Calculated properties

## rhombohedral magnesium hafnate [R-3]
DD-RSH-CAM with spin-orbit coupling results
theoretical DD-RSH-CAM minimum direct gap minus fundamental gap: 0.00 eV

## monoclinic Zr$_{2}$Ni$_{6}$Cu(13-1) [C2/m], no spin
r2SCAN results
surface formation energy: 2.35 J m-2

## Mg7Zn16BeS24 [Pm], (11-1) surface
r2SCAN results
surface formation energy: 0.51 J m-2

## orthorhombic TaAu$_{8}$ [Immm], no spin
r2SCAN results
calculated density: 18.49 g/cm^3
cohesion energy: 3.90 eV/atom
electronic density of states at the Fermi level N(E$_{F}$): 0.417 per eV per atom

## trigonal MgZn$_{4}$O$_{5}$ [P3m1]
r2SCAN results
bulk modulus B$_{0}$: 145 GPa

## monoclinic SrScF$_{5}$ [C2/c]
r2SCAN results
electronic part of the relative permittivity at the r²SCAN level: 2.53

## orthorhombic Ti$_{4}$ZnN$_{2}$ [Cmcm]
r2SCAN results
equilibrium crystal shape (ECS) elongation: 1.08
flatness of the Wulff polyhedron: 1.07
dominant facet family's share of the equilibrium crystal shape (ECS) area: 48 %
area-weighted mean surface energy from the Wulff construction: 2.12 J m-2
formation energy of a 5 nm nanoparticle: -1.068 eV/atom
equilibrium morphology sphericity: 0.91

## monoclinic CuAlSi$_{2}$O$_{6}$ [C2/c]
r2SCAN results
cell volume per atom: 10.0 Å³/atom